First-principles data

crystal	space group	method	reflectance (450 nm) [%]	reflectance (550 nm) [%]	reflectance (633 nm) [%]	reflectance (650 nm) [%]
Sc3Nb2WC6	C2/m	DFT-r2SCAN	41	45	48	48
V8Rh	I4/mmm	DFT-r2SCAN	54	57	62	63
Zr3NiIr2Ga2Al	Amm2	DFT-r2SCAN	52	52	53	52
Zr5Ge2Si2	Cmce	DFT-r2SCAN	44	46	48	49
MgHf2Zr	P4mm	DFT-r2SCAN	55	59	60	61
HfZrPd4In2	P-6m2	DFT-r2SCAN	48	46	36	33
Ag4SbTe	P4/mmm	DFT-r2SCAN	40	36	38	38
PdAu	Pmma	DFT-r2SCAN	51	55	59	59
ordered Ta0.25Nb0.75Mo2	Immm	DFT-r2SCAN	60	55	58	59
YCu9Ag2	R-3m	DFT-r2SCAN	59	61	69	71
BiZr2Se6	C2/m	r²SCAN+rVV10	37	37	40	39
VCoCuAl	F-43m	DFT-r2SCAN	54	48	46	46
Mo2Cr3C2	C2/m	DFT-r2SCAN	57	59	60	60
LaNiCuZn	R3m	DFT-r2SCAN	54	58	61	62
Ba3Ti2O6	I4/mmm	r²SCAN+U	14	15	14	13
CuAgAu2	P4/mmm	DFT-r2SCAN	41	68	82	85
LaYbSe3	Cmcm	r²SCAN+rVV10	24	23	22	21
CePdAl	P-62m	DFT-r2SCAN	44	55	56	57
CeYBiO2	I4mm	DFT-r2SCAN	25	24	28	32
CaPd3Ge	P4mm	DFT-r2SCAN	54	61	60	60
MgCr2Ir3	P4/mmm	DFT-r2SCAN	58	61	66	67
Sc6IrGa5	Cmmm	DFT-r2SCAN	51	54	57	57
BaCaCu2As2	P-3m1	DFT-r2SCAN	43	42	45	44
Zr4Sb3	I-43d	DFT-r2SCAN	39	42	50	51